DFT results

Within a collision-limit estimate on ωB97M(2)//PBE0-D3(BJ), the gas-phase reaction WF3Cl3 → WF2Cl3 + F (remark: not checked against measurements) is found to have an upper bound on log10(k∞/s⁻¹) at 200 °C of -25.9, an upper bound on log10(k∞/s⁻¹) at 300 °C of -18.4 and an upper bound on log10(k∞/s⁻¹) at 400 °C of -13.0.
the gas-phase reaction Ga(NMe2)2(OiPr) → Ga(NMe2)2 + OiPr was studied in a collision-limit estimate on r²SCAN-D4//PBE0-D3(BJ) (remark: not checked against measurements), where its upper bound on log10(k∞/s⁻¹) at 200 °C equals -19.0, its upper bound on log10(k∞/s⁻¹) at 300 °C equals -12.2 and its upper bound on log10(k∞/s⁻¹) at 400 °C equals -7.4.
Within a collision-limit estimate on CCSD(T)//PBE0-D3(BJ), the gas-phase reaction CBr → C + Br (remark: not checked against measurements) is found to have an upper bound on log10(k∞/s⁻¹) at 200 °C of -20.4, an upper bound on log10(k∞/s⁻¹) at 300 °C of -14.2 and an upper bound on log10(k∞/s⁻¹) at 400 °C of -9.8.
Within a collision-limit estimate on ωB97M(2)//PBE0-D3(BJ), the gas-phase reaction MgCpH → MgCp + H (remark: not checked against measurements) is found to have an upper bound on log10(k∞/s⁻¹) at 200 °C of -15.6, an upper bound on log10(k∞/s⁻¹) at 300 °C of -10.1 and an upper bound on log10(k∞/s⁻¹) at 400 °C of -6.2.
the gas-phase reaction [GaMe2Br]2 → 2 GaMe2Br was studied in a collision-limit estimate on ωB97M(2)//PBE0-D3(BJ) (remark: not checked against measurements), where its upper bound on log10(k∞/s⁻¹) at 200 °C equals 7.9, its upper bound on log10(k∞/s⁻¹) at 300 °C equals 9.8 and its upper bound on log10(k∞/s⁻¹) at 400 °C equals 11.2.
Within a collision-limit estimate on r²SCAN-D4//PBE0-D3(BJ), the gas-phase reaction WBr → W + Br (remark: not checked against measurements; a ground state's spin is unsure) is found to have an upper bound on log10(k∞/s⁻¹) at 200 °C of -24.1, an upper bound on log10(k∞/s⁻¹) at 300 °C of -17.5 and an upper bound on log10(k∞/s⁻¹) at 400 °C of -12.7.
Within a collision-limit estimate on ωB97M-V//PBE0-D3(BJ), the gas-phase reaction [Ir(CO)4]2 → 2 Ir(CO)4 (remark: not checked against measurements; the dimer is a loose pair) is found to have an upper bound on log10(k∞/s⁻¹) at 200 °C of -1.1, an upper bound on log10(k∞/s⁻¹) at 300 °C of 2.6 and an upper bound on log10(k∞/s⁻¹) at 400 °C of 5.2.
the gas-phase reaction Ir(Me-amd)(cod) → Ir(cod) + Me-amd (Me-amd: N,N'-dimethylacetamidinato, cod: 1,5-cyclooctadiene) was studied in a collision-limit estimate on ωB97M(2)//PBE0-D3(BJ) (remark: not checked against measurements), where its upper bound on log10(k∞/s⁻¹) at 200 °C equals -33.3, its upper bound on log10(k∞/s⁻¹) at 300 °C equals -23.8 and its upper bound on log10(k∞/s⁻¹) at 400 °C equals -17.2.
the gas-phase reaction In(allyl)Me2 → InMe2 + allyl was studied in a collision-limit estimate on CCSD(T)//PBE0-D3(BJ) (remark: not checked against measurements; the program warned about an electronic state), where its upper bound on log10(k∞/s⁻¹) at 200 °C equals -4.7, its upper bound on log10(k∞/s⁻¹) at 300 °C equals -0.6 and its upper bound on log10(k∞/s⁻¹) at 400 °C equals 2.2.
Within a collision-limit estimate on ωB97M(2)//PBE0-D3(BJ), the gas-phase reaction LaCp2(NiPr2) → LaCp2 + NiPr2 (remark: not checked against measurements) is found to have an upper bound on log10(k∞/s⁻¹) at 200 °C of -19.2, an upper bound on log10(k∞/s⁻¹) at 300 °C of -12.4 and an upper bound on log10(k∞/s⁻¹) at 400 °C of -7.6.
Within a collision-limit estimate on ωB97M(2)//PBE0-D3(BJ), the gas-phase reaction Sr(hfac)2 → Sr(hfac) + hfac (hfac: hexafluoroacetylacetonato) (remark: not checked against measurements) is found to have an upper bound on log10(k∞/s⁻¹) at 200 °C of -38.1, an upper bound on log10(k∞/s⁻¹) at 300 °C of -27.7 and an upper bound on log10(k∞/s⁻¹) at 400 °C of -20.4.
the gas-phase reaction ReO3(OEt) → ReO3 + OEt was studied in a collision-limit estimate on ωB97M(2)//PBE0-D3(BJ) (remark: not checked against measurements), where its upper bound on log10(k∞/s⁻¹) at 200 °C equals -25.7, its upper bound on log10(k∞/s⁻¹) at 300 °C equals -17.8 and its upper bound on log10(k∞/s⁻¹) at 400 °C equals -12.2.
Within a collision-limit estimate on ωB97M(2)//PBE0-D3(BJ), the gas-phase reaction WO2(NH2)2 → WO2(NH2) + NH2 (remark: not checked against measurements) is found to have an upper bound on log10(k∞/s⁻¹) at 200 °C of -27.3, an upper bound on log10(k∞/s⁻¹) at 300 °C of -19.4 and an upper bound on log10(k∞/s⁻¹) at 400 °C of -13.8.
Within a collision-limit estimate on CCSD(T)//PBE0-D3(BJ), the gas-phase reaction SbH2I → SbH2 + I (remark: not checked against measurements) is found to have an upper bound on log10(k∞/s⁻¹) at 200 °C of -6.6, an upper bound on log10(k∞/s⁻¹) at 300 °C of -2.7 and an upper bound on log10(k∞/s⁻¹) at 400 °C of 0.0.
the gas-phase reaction Te(CF3)2 → Te(CF3) + CF3 was studied in a collision-limit estimate on CCSD(T)//PBE0-D3(BJ) (remark: not checked against measurements; spin-orbit coupling is treated only roughly), where its upper bound on log10(k∞/s⁻¹) at 200 °C equals -4.0, its upper bound on log10(k∞/s⁻¹) at 300 °C equals 0.0 and its upper bound on log10(k∞/s⁻¹) at 400 °C equals 2.9.
Within a collision-limit estimate on ωB97M(2)//PBE0-D3(BJ), the gas-phase reaction NiI → Ni + I (remark: not checked against measurements; spin-orbit coupling is treated only roughly; a ground state's spin is unsure) is found to have an upper bound on log10(k∞/s⁻¹) at 200 °C of -18.9, an upper bound on log10(k∞/s⁻¹) at 300 °C of -13.1 and an upper bound on log10(k∞/s⁻¹) at 400 °C of -8.9.
the gas-phase reaction [Hf(OiPr)4]2 → 2 Hf(OiPr)4 was studied in a collision-limit estimate on PBE0-D3(BJ) (remark: not checked against measurements; at the collision or kT/h limit), where its upper bound on log10(k∞/s⁻¹) at 400 °C equals 13.1.
Within a collision-limit estimate on r²SCAN-D4//PBE0-D3(BJ), the gas-phase reaction Sn(NMe2)3(OH) → Sn(NMe2)3 + OH (remark: not checked against measurements) is found to have an upper bound on log10(k∞/s⁻¹) at 200 °C of -18.2, an upper bound on log10(k∞/s⁻¹) at 300 °C of -12.0 and an upper bound on log10(k∞/s⁻¹) at 400 °C of -7.6.
the gas-phase reaction SbF → Sb + F was studied in a collision-limit estimate on CCSD(T)//PBE0-D3(BJ) (remark: not checked against measurements), where its upper bound on log10(k∞/s⁻¹) at 200 °C equals -27.7, its upper bound on log10(k∞/s⁻¹) at 300 °C equals -20.3 and its upper bound on log10(k∞/s⁻¹) at 400 °C equals -15.0.
Within a collision-limit estimate on r²SCAN-D4//PBE0-D3(BJ), the gas-phase reaction SF4 → SF3 + F (remark: not checked against measurements) is found to have an upper bound on log10(k∞/s⁻¹) at 200 °C of -24.2, an upper bound on log10(k∞/s⁻¹) at 300 °C of -16.8 and an upper bound on log10(k∞/s⁻¹) at 400 °C of -11.6.
Within a collision-limit estimate on ωB97M-V//PBE0-D3(BJ), the gas-phase reaction SiFCl3 → SiFCl2 + Cl (remark: not checked against measurements) is found to have an upper bound on log10(k∞/s⁻¹) at 200 °C of -34.7, an upper bound on log10(k∞/s⁻¹) at 300 °C of -25.6 and an upper bound on log10(k∞/s⁻¹) at 400 °C of -19.2.
the gas-phase reaction SiCl2(C2H4) → SiCl2 + C2H4 was studied in a collision-limit estimate on ωB97M-V//PBE0-D3(BJ) (remark: not checked against measurements), where its upper bound on log10(k∞/s⁻¹) at 200 °C equals 8.6, its upper bound on log10(k∞/s⁻¹) at 300 °C equals 10.3 and its upper bound on log10(k∞/s⁻¹) at 400 °C equals 11.4.
the gas-phase reaction Co(acac)(C2H4)2 → Co(acac)(C2H4) + C2H4 (acac: acetylacetonato) was studied in a collision-limit estimate on CCSD(T)//PBE0-D3(BJ) (remark: not checked against measurements; a ground state's spin is unsure), where its upper bound on log10(k∞/s⁻¹) at 200 °C equals 11.9 and its upper bound on log10(k∞/s⁻¹) at 300 °C equals 13.0.
the gas-phase reaction GaMe2(NEt2) → GaMe2 + NEt2 was studied in a collision-limit estimate on ωB97M-V//PBE0-D3(BJ) (remark: not checked against measurements), where its upper bound on log10(k∞/s⁻¹) at 200 °C equals -16.4, its upper bound on log10(k∞/s⁻¹) at 300 °C equals -10.1 and its upper bound on log10(k∞/s⁻¹) at 400 °C equals -5.7.
the gas-phase reaction PEt3 → PEt2 + Et was studied in a collision-limit estimate on ωB97M-V//PBE0-D3(BJ) (remark: not checked against measurements), where its upper bound on log10(k∞/s⁻¹) at 200 °C equals -12.8, its upper bound on log10(k∞/s⁻¹) at 300 °C equals -7.1 and its upper bound on log10(k∞/s⁻¹) at 400 °C equals -3.0.
the gas-phase reaction ZnMe(NMe2) → ZnMe + NMe2 was studied in a collision-limit estimate on CCSD(T)//PBE0-D3(BJ) (remark: not checked against measurements), where its upper bound on log10(k∞/s⁻¹) at 200 °C equals -15.6, its upper bound on log10(k∞/s⁻¹) at 300 °C equals -9.7 and its upper bound on log10(k∞/s⁻¹) at 400 °C equals -5.5.
Within a collision-limit estimate on ωB97M(2)//PBE0-D3(BJ), the gas-phase reaction Si(NMe2)3(SH) → Si(NMe2)3 + SH (remark: not checked against measurements) is found to have an upper bound on log10(k∞/s⁻¹) at 200 °C of -25.9, an upper bound on log10(k∞/s⁻¹) at 300 °C of -18.1 and an upper bound on log10(k∞/s⁻¹) at 400 °C of -12.7.
the gas-phase reaction HfBr3 → HfBr2 + Br was studied in a collision-limit estimate on ωB97M(2)//PBE0-D3(BJ) (remark: not checked against measurements), where its upper bound on log10(k∞/s⁻¹) at 200 °C equals -31.8, its upper bound on log10(k∞/s⁻¹) at 300 °C equals -23.4 and its upper bound on log10(k∞/s⁻¹) at 400 °C equals -17.6.
Within a collision-limit estimate on ωB97M(2)//PBE0-D3(BJ), the gas-phase reaction TaCl2(OH)3 → TaCl(OH)3 + Cl (remark: not checked against measurements) is found to have an upper bound on log10(k∞/s⁻¹) at 200 °C of -28.7, an upper bound on log10(k∞/s⁻¹) at 300 °C of -20.6 and an upper bound on log10(k∞/s⁻¹) at 400 °C of -14.9.
Within a collision-limit estimate on ωB97M-V//PBE0-D3(BJ), the gas-phase reaction Ir(MeCp)(CO)2 → Ir(MeCp)(CO) + CO (remark: not checked against measurements; a ground state's spin is unsure) is found to have an upper bound on log10(k∞/s⁻¹) at 200 °C of -11.2, an upper bound on log10(k∞/s⁻¹) at 300 °C of -6.0 and an upper bound on log10(k∞/s⁻¹) at 400 °C of -2.4.
the gas-phase reaction SiF3(NH2) → SiF3 + NH2 was studied in a collision-limit estimate on ωB97M-V//PBE0-D3(BJ) (remark: not checked against measurements), where its upper bound on log10(k∞/s⁻¹) at 200 °C equals -37.6, its upper bound on log10(k∞/s⁻¹) at 300 °C equals -27.9 and its upper bound on log10(k∞/s⁻¹) at 400 °C equals -21.1.
Within a collision-limit estimate on r²SCAN-D4//PBE0-D3(BJ), the gas-phase reaction PtMe2(cod) → PtMe(cod) + Me (cod: 1,5-cyclooctadiene) (remark: not checked against measurements) is found to have an upper bound on log10(k∞/s⁻¹) at 200 °C of -11.6, an upper bound on log10(k∞/s⁻¹) at 300 °C of -6.3 and an upper bound on log10(k∞/s⁻¹) at 400 °C of -2.5.